First-principles data

crystal; space group; system; functional; remark; result
Mo4Cr3WMn4Si4; P-43m, #215; -; TM; doubtful: it includes the strain energy of another functional's geometry; formation energy from the elements -0.18 eV/atom
CrNi3; Pmmm, #47; +1% (001) biaxial strain; optB86b-vdW; -; net magnetization 0.00 Bohr magnetons per atom
ZnHF; Pmn21, #31; -; evGW0@PBEsol; -; "theoretical minimum direct energy gap 5.225 eV; median optical excitation energy 8.893 eV"
Ir8Li3CuGe4; I4/mmm, #139; -; PET-OMAD-S (machine-learned potential); -; bulk modulus B0 197 GPa